Calculated properties

compound & space group & system & functional & remark & result \\
\hline
amorphous hydrogenated silicon-rich nitride (SiN:H) with 13 atomic percent hydrogen (simulation cell Si$_{52}$N$_{56}$H$_{16}$) & - & reaction Si-H + HBr → Si-Br + H2 of one molecule with one Si-H bond, for one reaction site picked to give a low-energy transition state, where H bonded to 1 Si is displaced from Si bonded to 1 H and 3 N, breaking a 1.48 Å bond & rev-vdW-DF2 on r2SCAN+rVV10 geometries & the same calculation in r2SCAN+rVV10 missed its lab check on reaction energies; the glass is a bond-switching model & reaction energy (from the free gas and the empty glass, with the by-product removed to the gas, negative if favourable) -0.64 eV \\
saddle point for the gas-phase Al(CH$_3$)$_3$ + CH$_3$CH$_2$OH → Al(CH$_3$CH$_2$O)(CH$_3$)$_2$ + CH$_4$ protonolysis reaction & - & singlet reaction channel & ωB97X-D3(BJ) & - & H-C distance (forming bond) 1.48 Å; H-C Mayer bond order (forming bond) 0.38 \\
the reaction HCOOH* → HCOO* + H* on Mo(321) precovered with 7.2 Cl per nm² & - & 1.11 nm² cell & RPBE//rev-vdW-DF2 & any barrier to entering the layer is left out; the top lies below the separated reactants or products & energy of the transition state relative to the gas-phase reactant 0.33 eV \\
tetragonal (P42/nmc) HfO2 with Ba on 6.25% of the cation sites and compensating vacancies on 3.12% of the O sites & - & clamped to the polar phase's (111) plane at +2% biaxial strain, in its own lowest orientation, one quasi-random Hf30Ba2O62 cell & r2SCAN+rVV10 & the tetragonal cell is distorted, and is tetragonal only on average & mean Bader charge of Ba 1.55 e; mean Bader charge of Hf 2.73 e; mean Bader charge of O -1.37 e \\
PH3 adsorbed on fluorinated rutile GeO2(110), with 5.6 terminal F and 5.6 bridging F per nm² & - & coverage 0.93 per nm², intact & RPBE-D3//r2SCAN+rVV10 & not checked against measurements; depends on the slab's thickness & adsorption energy (negative if bound) -0.24 eV \\
ZnO & - & C$_\text{O}$, total magnetic moment 0 μB for q = +4 and 1 μB for q = +3 & DD-r2SCAN & the same atoms are lower as another defect; one charge is never the lowest (negative U); an unsure charge correction; such barriers missed their lab check, and real ones can be far lower & classical capture barrier from the configuration-coordinate curves (hole capture at charge +3) 0.08 eV \\
Ta & #136 & He$_\text{i}$ diffusion & PBEsol on rescaled r2SCAN geometries & not checked against measurements & migration barrier for diffusion in three dimensions (without zero-point energy) 0.54 eV; migration barrier for diffusion in three dimensions (with zero-point energy from r2SCAN) 0.56 eV \\
NiSi & #62 & substrate-free layer, 1.11 nm thick, parallel to the (001) plane, 16 atomic planes, both surfaces ending in Si 0.59 Å above the adjacent Ni plane as cut, ordered F overlayer adsorbed on the upper surface at a coverage of 5.9 atoms nm⁻² & DFT (r2SCAN) & - & density of states at the Fermi level (per atom of the conductor) 0.393 states/(eV atom) \\
Si & - & Te$_\text{Si}$–Zn$_\text{Si}$, charge 0, atom: Si with 3 Si at 2.34 to 2.36 Å and 1 Te at 2.59 Å, 2.6 Å from the defect & HSE06 ΔSCF on r2SCAN geometries & such values missed their lab check; one k-point can split like atoms by about 0.3 eV; the frozen core may make Si's shifts 10 to 20% too large & core-level Si 2p binding-energy shift (relative to the perfect crystal) 0.68 eV \\
amorphous InGaZnO_x (In/Ga/Zn molar ratio 1/2/1) & - & O atom (bonded to 2 Ga and 1 Zn; 2.90 Å from the defect) at an O vacancy holding one H (charge +1; as H on metal; the missing O was bonded to 2 In and 1 Ga; nearest metals Ga at 1.9 Å, In at 2.3 Å, In at 2.3 Å, Zn at 3.0 Å and In at 3.7 Å) & LAK on r2SCAN geometries & such values missed their lab check; a learned potential made the glass & quadrupole coupling C_Q of ¹⁷O -4.60 MHz \\
V_N + O near the SiO$_2$/GaN(1$\bar{1}$00) interface & - & 0.5 angstroms inside the GaN from interface 1 & DFT (r2SCAN) & one site in one model; the same calculation in HSE06 missed its lab check & transition level above valence band of GaN (+1/-1) 2.35 eV \\
gallium zinc oxide (amorphous, 1 Ga per 1 Zn) & - & O atom (neighbours Ga at 1.87 Å (which has 4 O), Zn at 1.99 Å (4 O), Zn at 2.04 Å (4 O), Zn at 2.08 Å (4 O)), non-defective cell, melt-quench realization 8 & HSE06 ΔSCF on r2SCAN geometries & not checked against measurements; a learned potential made the glass & core-level O 1s binding-energy shift (relative to its element's mean in the defect-free film) 0.23 eV \\
hydroxylated bixbyite Y2O3(111), with 3.1 bridging OH per nm² & - & loss peak (mostly the O-H stretch of OH bonded to three Y) in the infrared difference spectrum (after less before, reacting groups only, field normal to the surface, 20 cm-1 line width) of the step O-H* + SiMe3(NMe2) → O-SiMe3* + HNMe2, 1.9 nm² cell & r2SCAN+rVV10 & not checked against measurements; the product may have lower forms & infrared intensity lost (per cell, as that of one line of the same height) 6.1 km/mol \\
InP & - & Sn$_\text{In}$–H$_\text{i}$, defect charge 0, point group C3v & PBEsol at r2SCAN's lattice & - & bond length H-P (at the defect, 64-site cell, one k-point) 1.467 Å \\
bulk diffusion of Ca in Rh & - & - & DFT (PBEsol) & the same calculation in r2SCAN missed its lab check & energy of the substitutional Ca above the most stable state of Ca there 0.00 eV; energy of the pair of substitutional Ca and a vacancy on Rh sites above the most stable state of Ca there 1.56 eV \\
a Ga vacancy near the interface of HfO2 on GaN(0001) & - & 1.6 Å into the GaN from interface 2, the N face, (000-1), of GaN against HfO2, at a site bonded to 4 N & hybrid DFT (HSE06) & one site in one model & net spin moment (charge state -1) 0.00 μB; shortest distance across the vacancy, N-N (charge state -1) 1.44 Å \\
gas-phase protolysis SiH(N(CH3)2)(OH)2 + H2O → Si(N(CH3)2)(OH)3 + H2 & - & - & PW6B95-D3(BJ)//ωB97X-D3(BJ) & the same calculation in ωB97M-V missed its lab check on activation energies & activation enthalpy at 298 K (from separated reactants, singlet path) 118.4 kJ/mol \\
gaseous TeMe(CF3) & - & name: methyl(trifluoromethyl)tellurium & binary-encounter-Bethe (BEB) theory on G0W0 levels//ωB97X-D3(BJ) & not checked against measurements & total electron-impact ionization cross section at 70 eV 12.6 Å²; total electron-impact ionization cross section at 100 eV 12.6 Å²; total electron-impact ionization cross section at 200 eV 10.5 Å²; total electron-impact ionization cross section at 500 eV 6.42 Å²; total electron-impact ionization cross section at 1000 eV 3.97 Å² \\
reaction AlH2(N(CH3)3)* → AlH2* + N(CH3)3* on Al-terminated D023-ZrAl3(110) & - & - & optB88-vdW//rev-vdW-DF2 & this method puts whole depositions too far uphill & reaction energy (each species adsorbed separately) 0.05 eV \\
low-density a-InGaZnO$_4$ model with ρ = 5.24 g·cm⁻³ & - & O atom (bonded to 3 In and 1 Ga; to 3 In without the defect; 2.98 Å from the defect) at an O vacancy holding one H (charge -1; as H on metal; the missing O was bonded to 2 In and 1 Zn; nearest metals In at 1.5 Å, In at 1.8 Å, Zn at 2.1 Å, Ga at 3.3 Å and Zn at 3.5 Å) & DFT (r2SCAN) & such values missed their lab check; a learned potential made the glass; it may ionize in a larger cell; metals trap two of the electrons, and in HSE06 such forms are almost never as stable as charge +1 & quadrupole coupling C_Q of ¹⁷O 1.74 MHz; field-gradient asymmetry η 0.60 \\
the gas-phase dissociative electron attachment e⁻ + MgCp(SMe) → MgCp⁻ + SMe & - & - & CCSD(T)//ωB97X-D3(BJ) & not checked against measurements & thermochemical threshold energy at 0 K 2.34 eV \\
Ge(100)-(2×1) with every dimer capped by one OH and one H, the OH groups aligned on one side of the row & - & surface O atom (bonded to H and Ge, and to Ga of the adsorbate; 0.1 Å below the adsorbate-free surface's top heavy atom) beside the adsorbed product of the step O-H* + GaMe3 → O-GaMe2* + CH4, 0.78 nm⁻² coverage & r2SCAN+rVV10 & the product may have lower forms & bond length O-H 0.96 Å; bond length O-Ge 1.86 Å; bond length O-Ga (to the adsorbate) 2.18 Å \\
Se substituted for the threefold-coordinated N of a dangling bond backed by three Ga, near the Al$_2$SiO$_5$/GaN(0001) interface & - & 1.2 Å deep in GaN, interface 2, N-face (000$\bar{1}$) GaN/Al$_2$SiO$_5$ & DFT (r2SCAN) & one site in one model; includes a wider rearrangement of the stack; not checked against measurements & passivation reaction energy (negative if exothermic) exchanging atoms with trigonal Se and N2 molecules (Fermi level at mid-gap of GaN) -1.00 eV \\
near-interface O vacancy in Al$_2$O$_3$/Al$_{0.25}$Ga$_{0.75}$N(0001) & - & 1.1 Å into the amorphous Al2O3 from interface 1, the Ga face, (0001), of Al0.25Ga0.75N against Al2O3, total charge 0, reaction: the O vacancy + H2 → 2 H on its cations & HISS & one path at one site in one model; not checked against measurements & forward barrier 0.17 eV; reverse barrier 2.39 eV; reaction energy (final less initial state) -2.22 eV \\
InSb (110) surface, otherwise clean & - & reaction H2(g) + Cl* → H* + HCl(g) (exchange with a surface group; the molecule's H atom bonds to the surface group's Cl atom, and the rest of the molecule stays on the surface) at a surface In atom, next to an H-covered Sb atom, in-plane cell area 1.80 nm² & r2SCAN+rVV10 & not checked against measurements & adsorption energy before reaction (negative if bound) -0.09 eV; reaction energy (from the separated reactants to the separated products) 1.31 eV; reaction energy (from the separated reactants to the adsorbed products, before desorption) 0.81 eV; desorption energy of the gaseous product 0.50 eV \\
dried a-SiO$_2$ with strained, exposed Si atoms and 1.4 free OH groups per nm² & - & surface O atom (bonded to 2 Si, and to Ta of the adsorbate; 0.3 Å below the adsorbate-free surface's top heavy atom) beside intact adsorbed Ta(NMe2)5, 0.69 nm⁻² coverage & r2SCAN ΔSCF on r2SCAN+rVV10 geometries & its lab check passed, but had no case like this; one small patch, and a learned potential made the glass; the surface is metastable, as it has a lower form; at best metastable, as a reacted form is lower & core-level O 1s binding energy (from the vacuum level of the adsorbate-free surface, calibrated to one measured line) 537.43 eV; core-level O 1s binding-energy shift (relative to the substrate's own line) -0.74 eV; initial-state part of the O 1s shift (relative to the substrate's own line) 0.20 eV; final-state (screening) part of the O 1s shift (relative to the substrate's own line) -0.94 eV \\
perovskite BaZrO3 with 1 La for Ba and 1 K for Ba in 8 formula units & - & lowest arrangement found, stress-free, space group P-4m2, pseudocubic axes a ≤ b ≤ c, single domain at 0 K and fixed strain & DFT (PBEsol) & the same calculation in r2SCAN+rVV10 missed its lab check; a very soft mode makes the permittivity uncertain along one axis & mean static permittivity 53.5; static permittivity along a 53.8; static permittivity along b 53.8; static permittivity along c 53.0 \\
zinc blende ZnO with Sc on 8.33% of the cation sites and compensating vacancies on 4.17% of the cation sites & - & stress-free, one quasi-random Zn42Sc4O48 cell & HSE06 on r2SCAN+rVV10 geometries & not checked against measurements & highest filled level relative to the wurtzite phase's (aligned at the anions) 0.03 eV; lowest empty level relative to the wurtzite phase's (aligned at the anions) -0.13 eV \\
the reaction CHCCCH* → CHCCC* + H* on Al/Ru-terminated RuAl(110) & - & - & optB88-vdW//rev-vdW-DF2 & the same calculation in rev-vdW-DF2 missed its lab check & activation barrier from the adsorbed reactant 0.93 eV; energy of the transition state relative to the gas-phase reactant -2.90 eV \\
amorphous InGaZnO_x (In/Ga/Zn molar ratio 5/1/3) & - & In atom (bonded to 6 O at 2.12 to 2.31 Å), non-defective cell, melt-quench realization 6 & DFT (r2SCAN) & such values missed their lab check, which had only other elements; a learned potential made the glass; the sign means little, as η is near 1 & quadrupole coupling C_Q of ¹¹⁵In 181 MHz; field-gradient asymmetry η 0.99 \\
monoclinic ZrO$_2$ & #14 & Ga$_\text{Zr}$, charge 0, spin 1/2, about C1 symmetry, nucleus: O with 1 Ga at 1.91 Å and 2 Zr at 2.03 to 2.15 Å, 2.74 Å from the atom with the most spin & r2SCAN on HSE06 geometries & a lower, rearranged state exists & quadrupole coupling eQVzz/h of ¹⁷O -2.05 MHz; net spin on the atom (in its Voronoi cell) 0.031 electrons \\
NbN & P-6m2 & Pd migration by the vacancy mechanism, on Nb's site, paired with a vacancy of Nb & optB86b-vdW on r2SCAN geometries & not checked against measurements & solute-vacancy binding energy (positive if they attract) 0.16 eV \\